Computed values

According to HSE06 (partly with r²SCAN force constants) + T-matrix and Boltzmann transport, Co incorporated on the Zn sublattice in indium gallium zinc oxide (ZnInGaO₄) (R3m, no. 160) (ordered structure, neutral charge state, 3 unpaired electrons, defect concentration 1×10²⁰ cm⁻³) (remark: the same calculation in r2SCAN missed its lab check; leaves out scattering by the defect's spin or reorientation; the real, disordered material conducts heat much less well) has a mean phonon-defect scattering rate at 0.5 THz (mass perturbation only) of 4.9e-05 ns⁻¹, a mean phonon-defect scattering rate at 1 THz (mass perturbation only) of 0.00084 ns⁻¹, a mean phonon-defect scattering rate at 1.5 THz (mass perturbation only) of 0.0050 ns⁻¹, a mean phonon-defect scattering rate at 2 THz (mass perturbation only) of 0.019 ns⁻¹, a mean phonon-defect scattering rate at 3 THz (mass perturbation only) of 0.22 ns⁻¹ and a mean phonon-defect scattering rate at 4 THz (mass perturbation only) of 1.2 ns⁻¹.